r2SCAN gives a single antimony impurity atom in tetragonal Nb$_5$Ge$_3$ (remark: it replaces Ge; with a chemical potential of -1.01 eV for the replaced atom) a heat of solution from its element of -0.30 eV.
r2SCAN gives SrGa$_2$S$_4$(023) surface in Cccm, #66 (outermost layer a half layer of Ga$_2$S$_2$, subsurface S) a filled surface states above valence top of 0.78 eV and a tensile surface stress averaged over directions of 0.4 N/m.
r2SCAN with HSE06 band edges gives interstitial Li in BaCO3 in Pmmn (remark: further charges may be stable) a transition level above valence band (+1/0) of 4.74 eV and a transition level below conduction band (+1/0) of 1.73 eV.
r2SCAN predicts that Mn$_2$AlC(10-10) surface in P6$_3$/mmc, #194 (outermost layer Al (out of Mn$_2$Al), subsurface 2 Mn (out of Mn$_2$Al) and 2 C) has an outer atoms move out from slab middle (Al) of -0.08 Å.
PBE0 gives the vacancy–lithium complex (Va$_\text{Hf}$–Li$_\text{i}$) in monoclinic HfO$_2$ in P2$_1$/c, #14 (remark: the host may rearrange around v_Hf–Li_i(0)) a metastable transition level above valence band (0/-1) of 1.85 eV.
r2SCAN+rVV10 with HSE06 band edges gives a vacant aluminum site (Va$_\text{Al}$) in Al$_2$BiSb in I-42d, #122 (in the growth that favours it most) (remark: further charges may be stable) a formation energy with Fermi level in mid gap of 1.99 eV.
r2SCAN+rVV10 with HSE06 band edges predicts that antimony at the tin position (Sb$_\text{Sn}$) in Zn$_2$SnSe$_4$ in I-4, #82 (in the growth that favours it most) has a formation energy with Fermi level in mid gap of 0.75 eV.
r2SCAN with HSE06 band edges predicts that nickel at the zinc position (Ni$_\text{Zn}$) in Zn$_3$BeS$_4$ in I-42m, #121 (site 2a at 0 0 0) has a transition level above valence band (+1/0) of 0.45 eV, a transition level below conduction band (+1/0) of 3.56 eV, a transition level above valence band (0/-1) of 2.32 eV and a transition level below conduction band (0/-1) of 1.68 eV.
r2SCAN gives hexagonal ZrP(10-10) surface in P6$_3$/mmc, #194 (outermost layer P (out of Zr$_2$P), subsurface 2 Zr (out of Zr$_2$P) and 2 P) a work function of 4.05 eV.
r2SCAN with HSE06 band edges gives oxygen at the arsenic position (O$_\text{As}$) in Cd$_2$SiAs$_4$ in Pnma, #62 (site 4c at 0.1 0.25 0.96, in the growth that favours it most) a formation energy with Fermi level in mid gap of 2.47 eV.
r2SCAN predicts that Ni$_{20}$AlB$_{14}$(100) surface in Fm-3m, #225 (outermost layer B, subsurface 4 B) has a tensile surface stress averaged over directions of 3.4 N/m.
r2SCAN+rVV10 with HSE06 band edges predicts that Li on Zn's site in BaCaZnP2 in Cmc21 (in the growth that favours it most) has a formation energy with Fermi level at valence band top (charge 0) of 0.70 eV and a formation energy with Fermi level at valence band top (charge -1) of 0.73 eV.
r2SCAN predicts that the (001) surface of Sc3Ru2Sn in P4/mmm (ending in Sc over Ru) has a work function of 3.05 eV.
r2SCAN gives a chemically disordered alloy of SrTi$_{0.5}$Ru$_{0.5}$O$_3$ in Pm-3m, #221 a mean sizes of spin moments in atomic spheres (Ru) of 1.11 μB and a mean sizes of spin moments in atomic spheres (O) of 0.09 μB.
r2SCAN+U predicts that LuTiO$_3$ in Pnma, #62 has a nearest neighbours (Ti–O) of 2.01 Å and a nearest neighbours (Lu–O) of 2.17 Å.
r2SCAN+rVV10 with HSE06 band edges predicts that a vacant magnesium site (Va$_\text{Mg}$) in ordered Mg$_{0.2}$Cd$_{0.8}$S in I-4, #82 has a zero phonon line (electron capture at charge -1) of 1.19 eV, a relaxation energy (electron capture at charge -1) of 0.52 eV, a mean phonon energy (electron capture at charge -1) of 18 meV, a lower bound on the Huang Rhys factor (electron capture at charge -1) of 29.2, a classical barrier to nonradiative capture (electron capture at charge -1) of 0.21 eV and an emission peak if radiative (electron capture at charge -1) of 0.66 eV.
r2SCAN on a learned potential's paths gives Va$_\text{Mg}$ migration in MgB$_4$ in Pnma, #62 (path: the easiest) a migration barrier of 0.52 eV.
r2SCAN predicts that LuRh$_2$ Laves phase(311) surface (outermost layer a half layer of Rh, subsurface Lu) has a work function of 3.98 eV.
r2SCAN+rVV10 gives U(P$_2$S$_6$)$_2$(100) surface in I4$_1$/a, #88 (outermost layer PS, subsurface S, from the bulk band edges) an ionization energy of 6.02 eV.
r2SCAN gives YCrO$_4$F(110) surface in C2/m, #12 (outermost layer F, subsurface O, from the bulk band edges) an ionization energy of 9.12 eV.
r2SCAN+rVV10 with HSE06 band edges gives Ni on Ga's site in Ga2GeTe in I-42d an emission width at 300 K (hole capture at charge -2) of 0.19 eV.
HSE06 gives Ba$_2$ZnS$_3$(100) surface in Pnma, #62 (outermost layer a half layer of Ba, subsurface S, from the bulk band edges) an electron affinity of 2.05 eV.
HSE06 predicts that a vacant indium site (Va$_\text{In}$) in AgInTeSe in Cc, #9 has a transition level above valence band (+2/+1) of 0.03 eV and a transition level below conduction band (+2/+1) of 0.89 eV.
r2SCAN with HSE06 band edges gives an oxygen interstitial (O$_\text{i}$) in YBi(PO$_4$)$_2$ in I-4m2, #119 (in the growth that favours it most) a formation energy with Fermi level in mid gap of 2.42 eV.